Computed values

- trigonal Al4TeSe2S (P3m1), under uniaxial strain of +0.8% in the [1-100] direction: LDA hole effective mass (harmonic mean over directions) 0.307 m₀
- RbGaF4 (I-4m2): PBE hole effective mass (harmonic mean over directions) 4.919 m₀, Hill shear modulus 6.27 GPa, Hill-averaged Young's modulus 16.52 GPa, single-crystal elastic constant C11 29.29 GPa, single-crystal elastic constant C12 14.23 GPa
- LuIn3O6 (R3): WC (remark: doubtful) hole effective mass (harmonic mean over directions) 2.352 m₀
- orthorhombic Al3Ga2P4As (Imm2): r2SCAN hole effective mass (harmonic mean over directions) 0.290 m₀
- cubic Ga4ZnCdO8 (F-43m): SCAN (remark: doubtful) hole effective mass (harmonic mean over directions) 1.952 m₀
- trigonal ordered Na0.5Li0.5S (P3m1): r2SCAN hole effective mass (harmonic mean over directions) 1.517 m₀
- rhombohedral Cu3TeS3Cl (R3m), -2.4% biaxial strain in (10-10), no Poisson relaxation: PW91 (remark: doubtful) hole effective mass (harmonic mean over directions) 0.862 m₀
- monoclinic W2InCuO8 (C2/c): PBEsol hole effective mass (harmonic mean over directions) 1.591 m₀
- 3R-MoSe2, (0001) biaxial strain, ε = -0.75%: PBE+D3(BJ) hole effective mass (harmonic mean over directions) 0.947 m₀, strain energy 1.635 meV/atom, ⟨σ∥⟩ (tension positive) -1.676 GPa [expt.: MoSe2 (phase not stated): hole mass = 0.75 m_e (monolayer, spin-resolved, heavier of two spin-split valence bands)]
- HfZrO4 (P-4m2), +3% uniaxial strain along [110]: PBEsol (remark: doubtful) hole effective mass (harmonic mean over directions) 1.440 m₀
- trigonal Ge3N4 (P31c): r2SCAN (remark: doubtful) hole effective mass (harmonic mean over directions) 1.371 m₀
- K4Cl3Br (R-3m), +2% biaxial strain in the (0001) plane: PBEsol hole effective mass (harmonic mean over directions) 2.278 m₀, strain energy 1.894 meV/atom, ⟨σ∥⟩ (tension positive) 0.472 GPa
- monoclinic ordered W0.25Mo0.75O3 (Pm): rVV10 hole effective mass (harmonic mean over directions) 1.770 m₀
- tetragonal Nb2CdLi2O7 (I4/mmm): PBE (remark: doubtful) hole effective mass (harmonic mean over directions) 2.254 m₀
- orthorhombic Co2CaO4 (Pmmn): r2SCAN+rVV10 (remark: doubtful) hole effective mass (harmonic mean over directions) 5.628 m₀
- orthorhombic Ta2AlScO8 (Imm2): LAK hole effective mass (harmonic mean over directions) 2.086 m₀